When an interstitial nitrogen atom in 2H-MoTe2 is calculated with DD-RSH-CAM (remark: a lower state may be missing; this method missed its lab check), the (0/+1) defect level above the top of the valence band is 0.35 eV and the (0/+1) defect level below the bottom of the conduction band is 0.79 eV.
When Ca on Y's site next to Hf on Y's site in cubic Y2O3 (space group Ia-3) (in its lowest form at each charge) is calculated with r²SCAN (remark: not checked against measurements), the (−1/0) defect level above the top of the valence band is 4.61 eV, the pressure coefficient of the (0/-1) charge transition level with respect to the valence band edge is 20 meV/GPa and the pressure coefficient of the energy separation from the (0/-1) level up to the CBM is 7 meV/GPa.
We ran HSE06 on Au on Ge's site in cristobalite-like GeSe2 (space group I-42d) (remark: spin-orbit coupling matters here, and is left out; less sure for a partly filled d or f shell; a charge may not be stable; the host's gap may be too narrow) and found that its (−3/−2) defect level above the top of the valence band is 2.31 eV and its (−3/−2) defect level below the bottom of the conduction band is 0.13 eV.
We ran r²SCAN with HSE06 band edges on interstitial As in InAlP2 (space group P-4m2) (remark: a lower state may be missing; a charge may not be stable; an unsure finite-size correction) and found that its (+1/+3) defect level above the top of the valence band is 0.06 eV and its (+1/+3) defect level below the bottom of the conduction band is 2.20 eV.
When an interstitial silver atom in tetragonal PbTiO3 is calculated with HSE06 (remark: a lower state may be missing; less sure for a partly filled d or f shell; the host's gap is unsure; this method missed its lab check), the (+1/+3) defect level above the top of the valence band is 0.55 eV and the (+1/+3) defect level below the bottom of the conduction band is 2.57 eV.
We ran r²SCAN on La on Al's site next to Mg on Al's site in alpha-Al2O3 (space group R-3c) (in its lowest form at each charge) (remark: not checked against measurements) and found that its (−1/0) defect level above the top of the valence band is 0.93 eV, its pressure coefficient of the (0/-1) charge transition level with respect to the valence band edge is 5 meV/GPa and its pressure coefficient of the energy separation from the (0/-1) level up to the CBM is 44 meV/GPa.
When As on C's site in B4C (space group Cm) (on the 2a site with 6 B neighbours at a mean 1.74 Å) is calculated with DD-RSH-CAM (remark: a charge may not be stable; this method missed its lab check), the (−3/−1) defect level above the top of the valence band is 3.99 eV and the (−3/−1) defect level below the bottom of the conduction band is 0.03 eV.
When Se on O's site in HfSiO4 (space group I41/amd) is calculated with DD-RSH-CAM, the (+2/+4) defect level above the top of the valence band is 2.99 eV, the (+2/+4) defect level below the bottom of the conduction band is 5.91 eV, the (−2/0) defect level above the top of the valence band is 7.09 eV and the (−2/0) defect level below the bottom of the conduction band is 1.80 eV.